| Compound | Space group | Case | Functional | Average outward breathing displacement of the defect's nearest neighbours [angstrom] | Maximum host-atom displacement Δr_max [angstrom] |
|---|---|---|---|---|---|
| Al7Ni5Rh2 | P2/m | neutral antisite Al on the Ni sublattice (site 2 of 3), supercell of 28 atoms | DFT-r2SCAN | 0.098 | 0.102 |